In₃GaAl₂As₂Sb₄ (#1) by r2SCAN → electron effective mass 0.05 m_e
FeCo₂Ge₂ (#51), germanium-site antimony (Sb_Ge) (9-fold site), 12.5% Sb-doped by r2SCAN → density of states within about 0.4 eV of the Fermi level 0.607 states/eV per atom, spin polarisation near the Fermi level -32.43 %, net spin moment of the cell 15.24 μB, largest spin moment on one atom 2.805 μB